We ran RPBE on the Al adatom on Al-terminated D022 Al3Ti(101) (ideal cut, lowest-energy termination) (remark: not checked against measurements; uses lower magnetic states in which it wasn't relaxed) and found that its effective formation energy E_f,eff at T = 300 °C, referenced to the stoichiometric bulk is 0.61 eV. We ran PBEsol on V_Si on the Si/Ta-terminated (110) surface of CuAl₂-type Ta₂Si (bulk-truncated surface, most stable termination) (remark: not checked against measurements; its lowest form is Ta vacancy plus Ta on Si's site; this ideal face wouldn't be stable in equilibrium) and found that its effective formation energy E_f,eff at T = 300 °C, referenced to the stoichiometric bulk is 1.33 eV. When V_Si in pentatitanium trisilicide [#193] is calculated with r2SCAN (remark: this method missed its lab check on diffusion in compounds; uses lower magnetic states in which it wasn't relaxed), the effective defect formation energy in the stoichiometric compound at 300 °C is 2.14 eV. When Siᵢ in nickel monosilicide [#62] is calculated with RPBE (remark: not checked against measurements; its lowest form is Si on Ni's site plus Ni interstitial), the effective defect formation energy in the stoichiometric compound at 300 °C is 2.59 eV and the pairing energy (energy cost of separating the pair) for Si on Ni's site and Ni interstitial is 0.81 eV. We ran PBEsol on the Al vacancy on Al/Y-terminated D019 Al3Y(0001) (bulk-truncated surface) (remark: not checked against measurements; this ideal face wouldn't be stable in equilibrium) and found that its effective formation energy E_f,eff at T = 300 °C, referenced to the stoichiometric bulk is 0.56 eV. When a single titanium atom adsorbed on the Si-terminated (111) facet of TiSi₂ in the C54 phase (top atoms shifted to the lowest form found in the cut's own cell, with a the shortest axis and c the longest) is calculated with PBEsol (remark: not checked against measurements), the effective formation energy E_f,eff at T = 300 °C, referenced to the stoichiometric bulk is 0.78 eV. We ran r2SCAN on Sc-Al divacancy in ScAl [Pm-3m] (remark: this method missed its lab check on diffusion in compounds; uses lower magnetic states in which it wasn't relaxed) and found that its effective defect formation energy in the stoichiometric compound at 300 °C is 1.74 eV. We ran r2SCAN on V_PdV_Si in palladium monosilicide [#62] (remark: this method missed its lab check on diffusion in compounds) and found that its effective defect formation energy in the stoichiometric compound at 300 °C is 1.49 eV. When the zirconium adatom on the silicon/zirconium-terminated (001) face of C49-type ZrSi₂ (bulk-truncated surface) is calculated with r2SCAN (remark: not checked against measurements; its lowest form is Zr on Si's site plus Si adatom; uses lower magnetic states in which it wasn't relaxed; this ideal face wouldn't be stable in equilibrium), the effective formation energy E_f,eff at T = 300 °C, referenced to the stoichiometric bulk is 2.03 eV. We ran PBEsol on the Ir adatom on Ir/Si-terminated MnP-type IrSi(010) (ideal cut) (remark: not checked against measurements; the perfect crystal would probably distort at 0 K; this ideal face wouldn't be stable in equilibrium; the crystal distorts easily, so it may depend on the cell; may not be converged with the cell's size) and found that its effective formation energy E_f,eff at T = 300 °C, referenced to the stoichiometric bulk is 0.08 eV. When V_Nb in niobium disilicide [#180] is calculated with PBEsol (remark: the same calculation in r2SCAN missed its lab check on diffusion in compounds), the effective defect formation energy in the stoichiometric compound at 300 °C is 2.50 eV. We ran r2SCAN on the Li adatom on Li-terminated L12 Al3Li(100) (top atoms rearranged into the most stable geometry found in the bulk-terminated surface cell) (remark: not checked against measurements; this form of the face wouldn't be stable in equilibrium) and found that its effective formation energy E_f,eff at T = 300 °C, referenced to the stoichiometric bulk is 0.18 eV. When Al on Cu's site paired with one Cu vacancy in CuAl [C2/m] (cell with β = 125°) is calculated with PBEsol (remark: the same calculation in r2SCAN missed its lab check on diffusion in compounds), the effective defect formation energy in the stoichiometric compound at 300 °C is 0.79 eV. When V_Lu in Al₂Lu [#227] is calculated with r2SCAN (remark: this method missed its lab check on diffusion in compounds), the effective defect formation energy in the stoichiometric compound at 300 °C is 1.91 eV. When the Al vacancy on Al-terminated C2/m Al8Mo3(001) (ideal cut, lowest-energy termination, cell with β = 101°) is calculated with RPBE (remark: not checked against measurements; uses lower magnetic states in which it wasn't relaxed), the effective formation energy E_f,eff at T = 300 °C, referenced to the stoichiometric bulk is 0.32 eV. When the Al adatom on Al/Mo-terminated A15 Mo3Al(211) (ideal cut, lowest-energy termination) is calculated with PBEsol (remark: not checked against measurements; this ideal face wouldn't be stable in equilibrium), the effective formation energy E_f,eff at T = 300 °C, referenced to the stoichiometric bulk is -0.39 eV. When V_RuV_Si in ruthenium monosilicide [#221] is calculated with r2SCAN (remark: this method missed its lab check on diffusion in compounds), the effective defect formation energy in the stoichiometric compound at 300 °C is 1.22 eV. When Al_Ca–V_Ca defect complex in Al₄Ca [#139] is calculated with PBEsol (remark: the same calculation in r2SCAN missed its lab check on diffusion in compounds), the effective defect formation energy in the stoichiometric compound at 300 °C is 1.01 eV. We ran r2SCAN on Y_Si–V_Si defect complex in yttrium monosilicide [#63] (remark: this method missed its lab check on diffusion in compounds; uses lower magnetic states in which it wasn't relaxed) and found that its effective defect formation energy in the stoichiometric compound at 300 °C is 5.24 eV. We ran RPBE on the Ni adatom on Al/Ni-terminated D513 Ni2Al3(01-11) (bulk-truncated surface, most stable termination) (remark: not checked against measurements; a lower form of the defect may exist; this ideal face wouldn't be stable in equilibrium) and found that its effective formation energy E_f,eff at T = 300 °C, referenced to the stoichiometric bulk is 1.12 eV. We ran RPBE on Ti(ads) on the FeB-type TiSi(010) surface (Si/Ti termination) (bulk-truncated surface) (remark: not checked against measurements; its lowest form is Ti on Si's site plus Si adatom; uses lower magnetic states in which it wasn't relaxed; this ideal face wouldn't be stable in equilibrium) and found that its effective formation energy E_f,eff at T = 300 °C, referenced to the stoichiometric bulk is 0.98 eV. We ran PBEsol on the Al vacancy on Al/Zr-terminated CrB-type ZrAl(111) (ideal cut, lowest-energy termination) (remark: not checked against measurements) and found that its effective formation energy E_f,eff at T = 300 °C, referenced to the stoichiometric bulk is 0.80 eV. We ran RPBE on Ptᵢ in Pt₂Al₃ [#164] (remark: not checked against measurements) and found that its effective defect formation energy in the stoichiometric compound at 300 °C is 1.37 eV. We ran PBEsol on the Al vacancy on Al/Y-terminated C15 Al2Y(111) (ideal cut, lowest-energy termination) (remark: not checked against measurements; a lower form of the defect may exist; this ideal face wouldn't be stable in equilibrium) and found that its effective formation energy E_f,eff at T = 300 °C, referenced to the stoichiometric bulk is 1.28 eV. We ran RPBE on an adsorbed Zr atom on Si-terminated ZrSi(010) (CrB type) (bulk-truncated surface, most stable termination) (remark: not checked against measurements; uses lower magnetic states in which it wasn't relaxed) and found that its effective formation energy E_f,eff at T = 300 °C, referenced to the stoichiometric bulk is 2.62 eV. We ran RPBE on the Al vacancy on Al-terminated L10 TiAl(001) (bulk-truncated surface, most stable termination) (remark: not checked against measurements) and found that its effective formation energy E_f,eff at T = 300 °C, referenced to the stoichiometric bulk is 0.72 eV. We ran r2SCAN on the Al vacancy on Al-terminated D023 Al3Zr(001) (bulk-truncated surface, most stable termination) (remark: not checked against measurements; this ideal face wouldn't be stable in equilibrium) and found that its effective formation energy E_f,eff at T = 300 °C, referenced to the stoichiometric bulk is 0.32 eV. We ran PBEsol on Alᵢ in copper dialuminide [#140] (remark: not checked against measurements; its lowest form is Al on Cu's site plus Cu interstitial) and found that its effective defect formation energy in the stoichiometric compound at 300 °C is 1.55 eV and its pairing energy (energy cost of separating the pair) for Al on Cu's site and Cu interstitial is 0.34 eV. When the Al adatom on Al-terminated D022 Al3Nb(001) (ideal cut, lowest-energy termination) is calculated with RPBE (remark: not checked against measurements; this ideal face wouldn't be stable in equilibrium), the effective formation energy E_f,eff at T = 300 °C, referenced to the stoichiometric bulk is -0.01 eV. When V_Al on the Al/Ru-terminated (211) surface of CsCl-type RuAl (bulk-truncated surface) is calculated with PBEsol (remark: not checked against measurements; its lowest form is Ru vacancy plus Ru on Al's site; this ideal face wouldn't be stable in equilibrium; uses lower magnetic states in which it wasn't relaxed), the effective formation energy E_f,eff at T = 300 °C, referenced to the stoichiometric bulk is 0.17 eV. When the Si adatom on Ru/Si-terminated Pnma Ru2Si(010) (ideal cut) is calculated with RPBE (remark: not checked against measurements; this ideal face wouldn't be stable in equilibrium), the effective formation energy E_f,eff at T = 300 °C, referenced to the stoichiometric bulk is -0.06 eV. We ran RPBE on the Si vacancy on Si-terminated fluorite NiSi2(311) (bulk-truncated surface, most stable termination) (remark: not checked against measurements; which defect holds an off-stoichiometry is unsure; a lower form of the defect may exist; this ideal face wouldn't be stable in equilibrium) and found that its effective formation energy E_f,eff at T = 300 °C, referenced to the stoichiometric bulk is -0.09 eV.